With r2SCAN, we obtain for an O atom (of a hydroxyl; neighbours Zn at 1.94 Å (which has 4 O), Zn at 2.07 Å (3 O), Ga at 2.34 Å (5 O); H at 0.979 Å; 0.98 Å from the defect) at interstitial H (charge -1; as a hydroxyl; nearest metals Zn at 2.4 Å, Zn at 2.5 Å, Ga at 2.8 Å, Ga at 2.9 Å and Zn at 2.9 Å) in amorphous In-Ga-Zn oxide (In:Ga:Zn = 1:3:6) (remark: such values missed their lab check; a learned potential made the glass; it may ionize in a larger cell; metals trap two of the electrons, and in HSE06 such forms are almost never as stable as charge +1) a quadrupole coupling C_Q of ¹⁷O of -5.16 MHz and a field-gradient asymmetry η of 0.51.
Calculations on an O atom (bonded to 1 In and 3 Zn; 3.61 Å from the defect) at an O vacancy holding two H (charge +2; as one H on metal and a hydroxyl; the missing O was bonded to 2 In and 2 Zn; nearest metals In at 2.0 Å, Zn at 2.1 Å, In at 2.7 Å, Zn at 3.3 Å and Zn at 3.4 Å) in amorphous indium zinc oxide with an atomic In:Zn ratio of 2:1 with HSE06 on r2SCAN geometries (remark: such values missed their lab check; a learned potential made the glass) yield a quadrupole coupling C_Q of ¹⁷O of 2.69 MHz.
With HSE06 on r2SCAN geometries, we obtain for an O atom (bonded to 3 In and 1 Zn at 2.12 to 2.34 Å) in amorphous In-Ga-Zn oxide (In:Ga:Zn = 2:2:1) (defect-free, quenched sample 2) (remark: such values missed their lab check; a learned potential made the glass) a quadrupole coupling C_Q of ¹⁷O of -2.86 MHz.
With LAK on r2SCAN geometries, we obtain for an O atom (bonded to 4 Ga; 3.38 Å from the defect) at interstitial H (charge -1; as a hydroxyl; nearest metals Ga at 2.4 Å, Ga at 2.4 Å, Ga at 2.5 Å, Ga at 2.8 Å and Ga at 3.2 Å) in am-Ga2O3 (remark: such values missed their lab check; a learned potential made the glass; metals trap two of the electrons, and in HSE06 such forms are almost never as stable as charge +1; includes a lasting rearrangement of the glass) a quadrupole coupling C_Q of ¹⁷O of -2.84 MHz.
With LAK on r2SCAN geometries, we obtain for an O atom (neighbours Ga at 1.85 Å (which has 4 O), Ga at 1.93 Å (4 O), Zn at 1.97 Å (4 O); 3.58 Å from the defect) at an O vacancy holding one H (charge -1; as H on metal; the missing O was bonded to 2 In and 1 Ga; nearest metals Ga at 1.8 Å, In at 1.8 Å, In at 2.0 Å, Ga at 3.2 Å and Ga at 3.2 Å) in a-In–Ga–Zn–O with cation ratio In:Ga:Zn = 1:3:2 (remark: such values missed their lab check; a learned potential made the glass; it may ionize in a larger cell; metals trap two of the electrons, and in HSE06 such forms are almost never as stable as charge +1) a quadrupole coupling C_Q of ¹⁷O of 4.47 MHz and a field-gradient asymmetry η of 0.47.
With r2SCAN, we obtain for an O atom (bonded to 2 In and 1 Ga; 3.47 Å from the defect) at interstitial H (charge -1; as H on metal; nearest metals Ga at 1.5 Å, In at 1.9 Å, In at 3.1 Å, Ga at 3.2 Å and Ga at 3.2 Å) in amorphous indium gallium oxide with an atomic In:Ga ratio of 1:1 (remark: such values missed their lab check; a learned potential made the glass; usually not the lowest form at this charge) a quadrupole coupling C_Q of ¹⁷O of -4.79 MHz and a field-gradient asymmetry η of 0.78.
With HSE06 on r2SCAN geometries, we obtain for an O atom (bonded to 4 In; 2.46 Å from the defect) at an O vacancy holding one H (charge +1; as H on metal; the missing O was bonded to 3 In and 1 Zn; nearest metals Zn at 2.1 Å, In at 2.1 Å, In at 2.6 Å, In at 2.8 Å and Ga at 3.0 Å) in am-InGaZnO4 (remark: such values missed their lab check; a learned potential made the glass; the structure isn't a minimum in HSE06) a quadrupole coupling C_Q of ¹⁷O of -3.02 MHz.
With HSE06 on r2SCAN geometries, we obtain for an O atom (bonded to 3 In at 2.04 to 2.12 Å) in amorphous indium gallium oxide with an atomic In:Ga ratio of 3:1 (defect-free, quenched sample 3) (remark: such values missed their lab check; a learned potential made the glass) a quadrupole coupling C_Q of ¹⁷O of 4.50 MHz.
Calculations on an O atom (bonded to 1 In and 2 Ga; 2.58 Å from the defect) at an O vacancy (charge +2; the missing O was bonded to 2 Ga and 1 Zn; nearest metals Zn at 1.6 Å, Ga at 2.4 Å, Ga at 2.7 Å, Zn at 3.5 Å and Ga at 3.5 Å) in amorphous In-Ga-Zn oxide (In:Ga:Zn = 2:3:1) with HSE06 on r2SCAN geometries (remark: such values missed their lab check; a learned potential made the glass) yield a quadrupole coupling C_Q of ¹⁷O of 4.77 MHz.
Calculations on an O atom (bonded to 1 Ga and 2 Zn; 3.06 Å from the defect) at interstitial H (charge -1; as H on metal; nearest metals Zn at 1.7 Å, Zn at 1.7 Å, In at 2.5 Å, Ga at 3.0 Å and Zn at 3.2 Å) in a-In–Ga–Zn–O with cation ratio In:Ga:Zn = 2:1:1 with LAK on r2SCAN geometries (remark: such values missed their lab check; a learned potential made the glass; usually not the lowest form at this charge) yield a quadrupole coupling C_Q of ¹⁷O of 3.98 MHz.
With r2SCAN, we obtain for an O atom (bonded to 2 In and 2 Zn at 1.92 to 2.33 Å) in a-In–Ga–Zn–O with cation ratio In:Ga:Zn = 5:1:6 (defect-free, quenched sample 2) (remark: such values missed their lab check; a learned potential made the glass) a quadrupole coupling C_Q of ¹⁷O of 0.36 MHz and a field-gradient asymmetry η of 0.52.
Calculations on an O atom (neighbours Zn at 1.99 Å (which has 3 O), In at 2.07 Å (6 O), In at 2.19 Å (6 O), In at 2.47 Å (7 O); 2.87 Å from the defect) at interstitial H (charge -1; as H on metal; nearest metals Zn at 1.6 Å, Zn at 1.7 Å, In at 2.6 Å, In at 2.7 Å and In at 3.5 Å) in a-In–Ga–Zn–O with cation ratio In:Ga:Zn = 3:1:1 with HSE06 on r2SCAN geometries (remark: such values missed their lab check; a learned potential made the glass; usually not the lowest form at this charge; includes a lasting rearrangement of the glass; the sign means little, as η is near 1) yield a quadrupole coupling C_Q of ¹⁷O of -3.09 MHz and a field-gradient asymmetry η of 0.84.
With HSE06 on r2SCAN geometries, we obtain for an O atom (bonded to 2 In and 1 Ga; 2.73 Å from the defect) at interstitial H (charge -1; as H on metal; nearest metals Zn at 1.7 Å, In at 1.8 Å, Zn at 2.6 Å, Zn at 3.1 Å and Ga at 3.2 Å) in a-In–Ga–Zn–O with cation ratio In:Ga:Zn = 5:1:3 (remark: such values missed their lab check; a learned potential made the glass; usually not the lowest form at this charge) a quadrupole coupling C_Q of ¹⁷O of 5.05 MHz.
With r2SCAN, we obtain for an O atom (bonded to 2 In and 2 Ga; 3.16 Å from the defect) at interstitial H (charge -1; as H on metal; nearest metals In at 1.8 Å, Ga at 2.1 Å, Ga at 3.1 Å, Ga at 3.4 Å and Ga at 3.7 Å) in amorphous In-Ga oxide (In:Ga = 1:2) (remark: such values missed their lab check; a learned potential made the glass; usually not the lowest form at this charge) a quadrupole coupling C_Q of ¹⁷O of 2.70 MHz and a field-gradient asymmetry η of 0.57.
With r2SCAN, we obtain for an O atom (bonded to 3 Ga; 2.90 Å from the defect) at interstitial H (charge +1; as a hydroxyl; nearest metals Ga at 2.5 Å, Zn at 2.6 Å, Ga at 2.8 Å, Ga at 3.4 Å and Zn at 3.5 Å) in amorphous gallium zinc oxide with an atomic Ga:Zn ratio of 5:1 (remark: such values missed their lab check; a learned potential made the glass; includes a lasting rearrangement of the glass) a quadrupole coupling C_Q of ¹⁷O of 6.39 MHz and a field-gradient asymmetry η of 0.47.
Calculations on an O atom (bonded to 3 In; 3.01 Å from the defect) at an O vacancy (charge 0; the missing O was bonded to 2 In and 1 Ga; nearest metals In at 1.7 Å, In at 1.8 Å, Ga at 2.4 Å, In at 3.0 Å and Ga at 3.4 Å) in a-In–Ga–Zn–O with cation ratio In:Ga:Zn = 3:2:1 with LAK on r2SCAN geometries (remark: such values missed their lab check; a learned potential made the glass) yield a quadrupole coupling C_Q of ¹⁷O of -3.56 MHz.